DFT results

Crystal; Space group; Functional; Result
ordered W0.25Mo0.75Te0.5Se1.5; P3m1; r²SCAN+rVV10; "principal component of the electric field gradient at the tungsten site -19.1 ×10²¹ V/m²; quadrupole asymmetry parameter for tungsten 0.00"
C15H11BF2N2; C2/c; r²SCAN+rVV10; "principal component of the electric field gradient at the boron site 0.148 ×10²¹ V/m²; quadrupole asymmetry parameter for boron 0.97; B quadrupolar coupling constant C_Q (absolute value) 0.145 MHz; highest NQR transition frequency for B 0.083 MHz; principal component of the electric field gradient at the nitrogen site 3.75 ×10²¹ V/m²; quadrupole asymmetry parameter for nitrogen 0.30"
Ti2Ga2Al; Cmc21; r2SCAN; "principal component of the electric field gradient at the aluminum site -1.58 ×10²¹ V/m²; quadrupole asymmetry parameter for aluminum 0.93; Al quadrupolar coupling constant C_Q (absolute value) 5.59 MHz; highest NQR transition frequency for Al 1.50 MHz"
ordered Cs0.5K1.5Se; Pmc21; r²SCAN+rVV10; "principal component of the electric field gradient at the cesium site 6.27 ×10²¹ V/m²; quadrupole asymmetry parameter for cesium 0.09; Cs quadrupolar coupling constant C_Q (absolute value) 0.520 MHz; highest NQR transition frequency for Cs 0.111 MHz"